First-principles data

At the transition-state theory on rev-vdW-DF2//r2SCAN+rVV10 level, the reaction Ru(tmm)(CO)3 → Ru(tmm)(CO)2* + CO* (Ru(tmm)(CO)3 = tricarbonyl(trimethylenemethane)ruthenium) at a full inhibitor layer of phenol (bound by phenol → C6H5O* + ½ H2; 2.5 per nm²), less one molecule per cell, on Ru (0001), bare (lateral cell area 1.57 nm², under 10 Pa of gas) (remark: not checked against measurements; with estimated vibrations) shows a Arrhenius activation energy of the reaction from the adsorbed state (250 °C) of 0.30 eV, a log10 of the rate constant of the reaction from the adsorbed state in s⁻¹ (250 °C) of 10.1, a log10 of the reverse rate constant in s⁻¹ (250 °C) of 11.8 and a log10 of the forward rate per site in s⁻¹, ignoring the reverse reaction (250 °C) of 4.2.